Calculated properties

Within ωB97X-V, the transition state of the gas-phase reaction MoOF4 + SiH3NHSiH3 → MoO(N(SiH3)2)F3 + HF (singlet path; second reactant: a molecular model of an imide bridge; surface modeled: silicon nitride) is found to have a breaking molybdenum–fluorine bond distance of 2.26 Å, a Mayer bond order of the scissile molybdenum–fluorine bond of 0.40, a breaking hydrogen–nitrogen bond distance of 1.32 Å, a Mayer bond order of the scissile hydrogen–nitrogen bond of 0.36, a Mo-N distance (forming bond) of 2.11 Å and a Mayer bond order (MBO) of the Mo–N bond being formed of 0.73. Within r2SCAN+rVV10, NF3 adsorbed on bare Ru(0001) (coverage 0.99 per nm², intact) (remark: at best metastable, as a reacted form is lower in r2SCAN+rVV10) is found to have an adsorbate net charge from Bader analysis of -0.22 e and a ΔΦ_ads of -0.12 eV. Within PBEsol + Landauer transport, Mo-doped Σ5 (310)[001] symmetric tilt grain boundary in fcc Cu (substituted for Cu, areal solute concentration 2.47 atoms/nm²) (remark: the same calculation in r2SCAN missed its lab check on pure metals' clean boundaries; what a magnetic solute adds depends strongly on the functional; the functionals differ on the solute's moment; may not be converged; its magnetic state is unsure) is found to have a solute-induced increase in specific grain boundary resistance of 0.496 fΩ m², an ASR (area-specific resistance) of 0.647 fΩ m², a mean electron reflectivity of 42.6 % and a Landauer conductance per unit cross-sectional area of 0.6586 ×10¹⁵ S/m². Within HSE06 on r2SCAN+rVV10 geometries, Nb,N-codoped t-Hf₀.₅Zr₀.₅O₂ (P42/nmc) with 12.5% Nb on the cation sublattice and 6.25% N on the anion sublattice (fully relaxed Hf₁₄Zr₁₄Nb₄O₆₀N₄ supercell, one special quasi-random structure) (remark: not checked against measurements) is found to have a shift of the highest occupied level from its position in the polar Pca2_1 phase, using anion alignment of -0.16 eV and an E_CBM − E_CBM(polar Pca21 phase), aligned at the anions of 0.33 eV. Within harmonic transition-state theory on rev-vdW-DF2, the decomposition of surface-bound IrCl(CO) to surface-bound Ir(CO) and chlorine adatom on Ir(111) (remark: this method missed its lab check on barriers) is found to have a log10(kf/s⁻¹) at 200 °C of 5.8, a log10(kf/s⁻¹) at 300 °C of 7.1, a log10(kf/s⁻¹) at 400 °C of 8.0 and a log₁₀(k_−1/s⁻¹), reverse step, per site with θ = 1 for each reacting adsorbate, T = 300 °C of 10.7. Within HSE06 on r2SCAN geometries, an O atom (bonded to 1 In and 3 Zn; 2.80 Å from the defect) at an O vacancy holding one H (charge +1; as H on metal; the missing O was bonded to 1 In, 1 Ga and 1 Zn; nearest metals In at 1.7 Å, Ga at 2.1 Å, Zn at 2.2 Å, Zn at 2.8 Å and Ga at 3.0 Å) in amorphous phase of InGaZnO₄ (3 K/ps quench) (remark: such values missed their lab check; a learned potential made the glass) is found to have a ¹⁷O NMR quadrupolar coupling parameter C_Q of -3.14 MHz. a near-interface Si dangling-bond defect (two Ge neighbors, one Si neighbor) in HfO₂/SiO₂/strained Si₀.₇₅Ge₀.₂₅(001) (lattice-matched in plane to Si) (0.6 Å into the Si0.75Ge0.25 from interface 4, the lower (001) face of Si0.75Ge0.25 against SiO2, total charge 0, reaction: Si• + H2O → Si-OH + H) was studied in RPBE (remark: one path at one site in one model; the released atom ends up bonded, not free; may include a change elsewhere in the stack; not checked against measurements), where its forward reaction barrier equals 1.18 eV, its Ea,rev equals 1.05 eV and its energy of reaction (final minus initial state) equals 0.13 eV. A Se-for-O substitution (SeO) in corundum (alumina) (BTE-RTA at 300 K, neutral defect density of 1e20 cm^-3) was studied in PBEsol (partly with r2SCAN force constants) + T-matrix and Boltzmann transport (remark: the same calculation in r2SCAN missed its lab check), where its cut-off frequency below which phonon modes account for 50% of the lattice heat conduction equals 4.2 THz and its phonon mean free path Λ corresponding to a normalized cumulative thermal conductivity of 50% equals 41 nm. Within ωB97M-V/C-PCM//B3LYP-D4, Si–O bond cleavage by aqueous F⁻ in the low-k organosilicate cluster model Si(CH₃)₃-OSiH₃ (plus 3 explicit H2O, etchant conc. 1 M, proceeding associatively) (remark: this method missed its lab check) is found to have a G(reactant complex) − G(separated reactants) at 25 °C of 42.8 kJ/mol, a G_rel of the 1st TS (forming Si–F bond, 25 °C, zero at separated reactants) of 83.8 kJ/mol, a G(adduct intermediate) − G(separated reactants) at 25 °C of 73.3 kJ/mol, a ΔG of TS2 vs. separated reactants (Si–O cleavage, 25 °C) of 81.0 kJ/mol and a free energy of the product complex with respect to the isolated reactants at 25 °C of 60.0 kJ/mol. Within r2SCAN meta-GGA, the Σ35 (513)[11-2] symmetric tilt grain boundary in rock-salt HfN is found to have a smallest distance between two Hf atoms of 3.04 Å, a smallest distance between an hafnium atom and any nitrogen atom of 2.06 Å and a smallest distance between two N atoms of 2.64 Å. An In atom (bonded to 6 O; 3.80 Å from the defect) at an O vacancy (charge +2; the missing O was bonded to 1 In and 3 Zn; nearest metals Zn at 2.0 Å, Zn at 2.2 Å, Zn at 2.5 Å, In at 2.6 Å and Zn at 3.4 Å) in amorphous oxide of In and Zn in the atomic ratio 1:1 was studied in r2SCAN meta-GGA (remark: such values missed their lab check, which had only other elements; a learned potential made the glass), where its ¹¹⁵In quadrupolar coupling constant C_Q equals -137 MHz and its electric field gradient asymmetry parameter equals 0.10. the gas-phase oxidative addition Mo(CH2CHCH2)Cp(CO) + Si2H6 → Mo(CH2CHCH2)(SiH3)2Cp(CO) was studied in transition-state theory with Eckart tunneling on ωB97M-V//ωB97X-D3(BJ) (remark: this method missed its lab check on rates; part of the path wasn't followed, so the barrier may be higher; overstated, as the saddle lies below the reactants; may be far slower at low pressure), where its log10 of the fraction of collisions leading to reaction at 100 °C (high-pressure limit) equals -6.1, its log10 of the fraction of collisions leading to reaction at 200 °C (high-pressure limit) equals -6.1, its log10 of the fraction of collisions leading to reaction at 300 °C (high-pressure limit) equals -6.1 and its log10 of the fraction of collisions leading to reaction at 400 °C (high-pressure limit) equals -6.1.